Computed values

Within transition-state theory on rev-vdW-DF2//r2SCAN+rVV10, the reaction H* + H* → H2(g) (recombinative desorption) at neighbouring atoms of two dimers in one row (Si-H and Si-H) on otherwise clean Si(001)-2×1 with one Ge atom at the nearest like top-layer site not bonded to the site (in-plane supercell area 2.36 nm²) (remark: r2SCAN+rVV10 missed its lab check on barriers; a bare dimer is flat rather than buckled in some state) is found to have a common logarithm of the reaction rate constant over the barrier (s⁻¹) at T = 400 °C of -0.7, a common logarithm of the reaction rate constant over the barrier (s⁻¹) at T = 600 °C of 2.7, a common logarithm of the reaction rate constant over the barrier (s⁻¹) at T = 800 °C of 4.8 and a common logarithm of the reaction rate constant over the barrier (s⁻¹) at T = 1000 °C of 6.3.
Within transition-state theory on rev-vdW-DF2//r2SCAN+rVV10, the reaction O-Hf(NEt2)3* + NH3 → O-Hf(NH2)(NEt2)2* + HNEt2 (co-reactant's ligand exchange; following O-H* + Hf(NEt2)4 → O-Hf(NEt2)3* + HNEt2; the grafted Hf is bonded to one O and one OH of the surface) on OH-terminated α-cristobalite SiO₂(101), 4.9 single SiOH/nm² (in-plane supercell area 1.63 nm²) (remark: r2SCAN+rVV10 missed its lab check on barriers; a higher saddle may lie on the way; a lower path may exist) is found to have a log10 of the rate constant in s⁻¹ from the adsorbed state at 300 °C of 3.8 and a log10 of the rate constant in s⁻¹ from the adsorbed state at 400 °C of 5.2.
The reaction SiCl4(g) → SiCl3* + Cl* (dissociative adsorption) at the two atoms of one dimer (bare Si and bare Si) on 2×1-reconstructed Si(001) with all other surface sites terminated by Cl (A_cell = 2.36 nm²) was studied in transition-state theory on rev-vdW-DF2//r2SCAN+rVV10 (remark: r2SCAN+rVV10 missed its lab check on barriers), where its log10 of the rate constant (s⁻¹) for reaction from the adsorbed state at 800 °C equals 9.6 and its log10 of the rate constant (s⁻¹) for reaction from the adsorbed state at 1000 °C equals 9.9.
The reaction N-H* + Hf(OMe)4 → N-Hf(OMe)3* + MeOH (first ligand exchange) on β-Si3N4(0001) with 6.0 NH2 and 6.0 NH per nm² (1.50 nm² cell) was studied in transition-state theory on ωB97M-V//r2SCAN+rVV10 (remark: r2SCAN+rVV10 missed its lab check on barriers; the products lie above the transition state), where its log10 of the rate constant in s⁻¹ from the adsorbed state at 100 °C equals 2.5, its log10 of the rate constant in s⁻¹ from the adsorbed state at 200 °C equals 4.7, its log10 of the rate constant in s⁻¹ from the adsorbed state at 300 °C equals 6.1 and its log10 of the rate constant in s⁻¹ from the adsorbed state at 400 °C equals 7.1.
The reaction PH3(g) → PH2* + H* (dissociative adsorption) at the two atoms of one dimer (bare Si and bare Si) on clean silicon (001) 2×1 surface with one carbon atom just beneath the site (in-plane supercell area 2.36 nm²) was studied in transition-state theory on rev-vdW-DF2//r2SCAN+rVV10 (remark: r2SCAN+rVV10 missed its lab check on barriers; the adsorbed state is at another site), where its log10 of the rate constant in s⁻¹ from the adsorbed state at 400 °C equals 7.5, its log10 of the rate constant in s⁻¹ from the adsorbed state at 600 °C equals 8.6, its log10 of the rate constant in s⁻¹ from the adsorbed state at 800 °C equals 9.2 and its log10 of the rate constant in s⁻¹ from the adsorbed state at 1000 °C equals 9.7.
The reaction Cl* + H* → HCl(g) (recombinative desorption) at two bonded surface atoms (Ge-Cl and Ge-H) on otherwise H-covered Ge(110) (1.36 nm² cell) was studied in transition-state theory on rev-vdW-DF2//r2SCAN+rVV10 (remark: r2SCAN+rVV10 missed its lab check on barriers; the products lie above the transition state), where its common logarithm of the reaction rate constant over the barrier (s⁻¹) at T = 300 °C equals -1.4, its common logarithm of the reaction rate constant over the barrier (s⁻¹) at T = 400 °C equals 0.8 and its common logarithm of the reaction rate constant over the barrier (s⁻¹) at T = 500 °C equals 2.4.